Simulation summary

harmonic transition-state theory on r²SCAN+rVV10//rev-vdW-DF2 gives SiHCl<sub>3</sub>* → SiHCl<sub>2</sub>* + Cl* over Si-terminated NiSi<sub>2</sub>(111) in the presence of 1.7 PF<sub>3</sub> per nm² (in-plane cell area 1.15 nm²) (remark: the same calculation in rev-vdW-DF2 missed its lab check on clean surfaces' barriers; an adsorbed state may be short-lived; DFT didn't follow the whole path) a log10 of the backward rate constant in site⁻¹ s⁻¹ at 300 °C and unit coverages of -3.1.
harmonic transition-state theory on r²SCAN+rVV10//rev-vdW-DF2 predicts that the reaction Ru(cyclo[C(CHCH3)CHCHCHCHCH])(chd)* → Ru(chd)* + cyclo[C(CHCH3)CHCHCHCHCH]* on Ru(0001) (chd: 1,3-cyclohexadiene) (remark: the same calculation in rev-vdW-DF2 missed its lab check on barriers; the barrier may be too low, as DFT didn't follow the whole path) has a log10 of the backward rate constant in site⁻¹ s⁻¹ at 300 °C and unit coverages of 5.5.
harmonic transition-state theory on RPBE//rev-vdW-DF2 gives CH<sub>3</sub>OH* dissociation to CH<sub>2</sub>OH* and H* on the Ir(111) surface with 1.9 preadsorbed EtCp ligands per nm² (in-plane cell area 1.61 nm²) a log10 of the backward rate constant in site⁻¹ s⁻¹ at 300 °C and unit coverages of 2.9.
harmonic transition-state theory on RPBE//rev-vdW-DF2 predicts that the SiCl<sub>3</sub>OC(CH<sub>3</sub>)(CHC(CH<sub>3</sub>)(O))* → acac* + SiCl<sub>3</sub>* step on ScSi(010) (Sc/Si termination, axes c < a < b) (acac: acetylacetonate) (remark: the path may rise further; it probably has a faster way to split; only an estimate, as no saddle converged) has a log10 of the backward rate constant in site⁻¹ s⁻¹ at 300 °C and unit coverages of -5.7 and a log10 of the reactive uptake coefficient per gas-surface collision at T = 300 °C of 0.0.
harmonic transition-state theory on rev-vdW-DF2 gives the reaction SiH2I2* → SiH2I* + I* on Si-terminated CoSi2(111) precovered with 2.7 Me-amd per nm² (1.49 nm² cell, Me-amd: N,N'-dimethylacetamidinate) (remark: this method missed its lab check on clean surfaces' barriers; the layer rearranges into a lower form than its reference; an adsorbed state may be short-lived; the layer has a lower arrangement that the search missed; the barrier may be too low, as DFT didn't follow the whole path) a log10 of the backward rate constant in site⁻¹ s⁻¹ at 300 °C and unit coverages of -3.3.
harmonic transition-state theory on optB88-vdW//rev-vdW-DF2 predicts that the elementary step NiCl<sub>2</sub>* → NiCl* + Cl* on NiAl(110) (Al/Ni termination, CH<sub>3</sub>CH(CH<sub>2</sub>)CH<sub>3</sub> precoverage 3.2 nm⁻²) (in-plane cell area 0.94 nm²) (remark: the same calculation in rev-vdW-DF2 missed its lab check on clean surfaces' barriers) has a log10 of the backward rate constant in site⁻¹ s⁻¹ at 300 °C and unit coverages of 5.9.
harmonic transition-state theory on rev-vdW-DF2 predicts that the elementary step AlH(CH<sub>3</sub>)<sub>2</sub>* → Al(CH<sub>3</sub>)<sub>2</sub>* + H* on Al<sub>3</sub>Sc(111) (Al/Sc termination, Sc precoverage 10.3 nm⁻²) (in-plane cell area 1.16 nm²) (remark: this method missed its lab check on clean surfaces' barriers; the program warned about an electronic state) has a log10 of the backward rate constant in site⁻¹ s⁻¹ at 300 °C and unit coverages of 8.3.
harmonic transition-state theory on rev-vdW-DF2 predicts that the reaction Hf(MeCp)2* → Hf(cyclo[C(CH2)CHCHCHCH])(MeCp)* + H* on Hf/N-terminated HfN(100) (remark: this method missed its lab check on barriers; an adsorbate's ring lies on the surface, and has nearly left its metal; the barrier may be too low, as DFT didn't follow the whole path) has a log10 of the backward rate constant in site⁻¹ s⁻¹ at 300 °C and unit coverages of -1.0.
harmonic transition-state theory on optB88-vdW//rev-vdW-DF2 predicts that the reaction Ti(CH3)Cp2* → Ti(CH3)(Cp)* + (Cp)* on Si/Ti-terminated C54-TiSi2(131) (axes a < b < c) (remark: the same calculation in rev-vdW-DF2 missed its lab check on barriers) has a log10 of the backward rate constant in site⁻¹ s⁻¹ at 300 °C and unit coverages of -1.8.
harmonic transition-state theory on RPBE//rev-vdW-DF2 gives the reaction cyclo[CH2CH2CH2CH2CH2]* → cyclo[CH2CH2CH2CH2CH]* + H* on Rh(100) a log10 of the backward rate constant in site⁻¹ s⁻¹ at 300 °C and unit coverages of 8.9 and a log10 of the reactive uptake coefficient per gas-surface collision at T = 300 °C of -11.1.
harmonic transition-state theory on optB88-vdW//rev-vdW-DF2 gives the splitting of surface-bound SiI<sub>3</sub>N(CH<sub>3</sub>)<sub>2</sub> into surface-bound SiI<sub>2</sub>N(CH<sub>3</sub>)<sub>2</sub> and one iodine adatom on the molybdenum/silicon-terminated (110) face of tetragonal MoSi<sub>2</sub> (remark: the same calculation in rev-vdW-DF2 missed its lab check on barriers; an adsorbate has partly split; only an estimate, as no saddle converged; further bonds break past the saddle) a log10 of the backward rate constant in site⁻¹ s⁻¹ at 300 °C and unit coverages of 1.5.
harmonic transition-state theory on rev-vdW-DF2 gives HI* dissociation into H* and I* on F-covered Mo(110) (10.7 F atoms nm⁻²) (in-plane cell area 1.12 nm²) (remark: this method missed its lab check on clean surfaces' barriers; the layer rearranges into a higher form than its reference, and a lower one may exist; the layer has a lower arrangement that the search missed; the saddle is mainly another motion than the bond's breaking) a log10 of the backward rate constant in site⁻¹ s⁻¹ at 300 °C and unit coverages of -5.3.
harmonic transition-state theory on rev-vdW-DF2 predicts that SiH<sub>2</sub>Cl<sub>2</sub>* → SiHCl<sub>2</sub>* + H* on tetragonal WSi<sub>2</sub>(112), Si-terminated, 4.8 CH<sub>3</sub> nm⁻² precoverage (in-plane cell area 1.24 nm²) (remark: this method missed its lab check on clean surfaces' barriers; the surface itself rearranges; the layer rearranges into a higher form than its reference, and a lower one may exist; the saddle is mainly another motion than the bond's breaking) has a log10 of the backward rate constant in site⁻¹ s⁻¹ at 300 °C and unit coverages of 1.3.
harmonic transition-state theory on optB88-vdW//rev-vdW-DF2 gives the decomposition of MoN(PF<sub>3</sub>)* to Mo(PF<sub>3</sub>)* + N* on the Mo/N-terminated (001) surface of β-Mo<sub>2</sub>N (remark: the same calculation in rev-vdW-DF2 missed its lab check on barriers) a log10 of the backward rate constant in site⁻¹ s⁻¹ at 300 °C and unit coverages of 5.2.
harmonic transition-state theory on RPBE//rev-vdW-DF2 gives the reaction Al(C2H5)(EtCp)* → Al(EtCp)* + C2H5* on Al-terminated Ni2Al3(10-11) (remark: the barrier may be too low, as DFT didn't follow the whole path; the barrier may be far too high, as the path may not begin at the reactant's lowest pose) a log10 of the backward rate constant in site⁻¹ s⁻¹ at 300 °C and unit coverages of 2.9.
harmonic transition-state theory on rev-vdW-DF2 predicts that the reaction Cu(CH3CH(CH2)CH3)* + H* → Cu* + CH3CH(CH3)CH3* on Al/Cu-terminated θ-CuAl2(101) (remark: this method missed its lab check on barriers; the barrier may be far too high, as the path may not begin at the reactant's lowest pose; the path may not begin at the reactant's pose) has a log10 of the backward rate constant in site⁻¹ s⁻¹ at 300 °C and unit coverages of 0.5.
harmonic transition-state theory on RPBE//rev-vdW-DF2 gives AlH(CH<sub>3</sub>)<sub>2</sub>* → AlH(CH<sub>3</sub>)* + CH<sub>3</sub>* over RhAl(110) terminated by Al and Rh, Cl precoverage 5.9 nm⁻² (in-plane cell area 1.01 nm²) (remark: the layer rearranges into a higher form than its reference, and a lower one may exist; no saddle, and the path may rise further) a log10 of the backward rate constant in site⁻¹ s⁻¹ at 300 °C and unit coverages of 7.6 and a log10 of the reactive sticking coefficient at 300 °C, neglecting site blocking by the layer of -1.9.
harmonic transition-state theory on rev-vdW-DF2 gives the reaction COH* → OH* + C* on Si-terminated HfSi(210) (axes b < c < a) (remark: this method missed its lab check on barriers; the surface itself rearranges) a log10 of the backward rate constant in site⁻¹ s⁻¹ at 300 °C and unit coverages of -2.7.
harmonic transition-state theory on r²SCAN+rVV10//rev-vdW-DF2 gives the reaction TaCp(NH)(CO)2* → TaCp(CO)2* + NH* on N-terminated ε-TaN(10-11) (remark: the same calculation in rev-vdW-DF2 missed its lab check on barriers; a pose with a barely broken bond is lower; the barrier may be far too high, as the path may not begin at the reactant's lowest pose; only an estimate, as no saddle converged) a log10 of the backward rate constant in site⁻¹ s⁻¹ at 300 °C and unit coverages of 4.9.
harmonic transition-state theory on RPBE//rev-vdW-DF2 gives the reaction PtO(Cp)* → PtO* + (Cp)* on Pt(111) a log10 of the backward rate constant in site⁻¹ s⁻¹ at 300 °C and unit coverages of 1.3.
harmonic transition-state theory on optB88-vdW//rev-vdW-DF2 gives the reaction Ru(Cp)* → Ru(cyclo[CCHCHCHCH])* + H* on Al/Ru-terminated RuAl(110) (remark: the same calculation in rev-vdW-DF2 missed its lab check on barriers; an adsorbate's ring lies on the surface, and has nearly left its metal) a log10 of the backward rate constant in site⁻¹ s⁻¹ at 300 °C and unit coverages of 4.1.
harmonic transition-state theory on optB88-vdW//rev-vdW-DF2 gives SiH<sub>3</sub>CH<sub>3</sub>* → SiH<sub>2</sub>CH<sub>3</sub>* + H* on C-precovered, Si-terminated Mo<sub>3</sub>Si(110) (11.1 C/nm²) (in-plane cell area 1.35 nm²) (remark: the same calculation in rev-vdW-DF2 missed its lab check on clean surfaces' barriers; the surface itself rearranges; the layer rearranges into a lower form than its reference; the layer has a lower arrangement that the search missed; counts from the reactant's rearranged layer; may include a further rebuilding of the surface) a log10 of the backward rate constant in site⁻¹ s⁻¹ at 300 °C and unit coverages of 1.5.
harmonic transition-state theory on optB88-vdW//rev-vdW-DF2 predicts that cleavage of SiH<sub>4</sub>* into SiH<sub>3</sub>* and H* on CsCl-structured RuSi(110) with Ru/Si termination and 8.2 preadsorbed Cl per nm² (in-plane cell area 0.97 nm²) (remark: the same calculation in rev-vdW-DF2 missed its lab check on clean surfaces' barriers; the surface itself rearranges; the layer rearranges into a lower form than its reference; the layer has a lower arrangement that the search missed; the layer rearranges into a higher form than its reference, and a lower one may exist; the search may have missed a lower arrangement of the layer) has a log10 of the backward rate constant in site⁻¹ s⁻¹ at 300 °C and unit coverages of 11.9.
harmonic transition-state theory on rev-vdW-DF2 predicts that the reaction Zr(C2H5)Cp2Cl* + H* → ZrCp2Cl* + C2H6* on Al-terminated D023-ZrAl3(110) (remark: this method missed its lab check on barriers) has a log10 of the backward rate constant in site⁻¹ s⁻¹ at 300 °C and unit coverages of -2.5.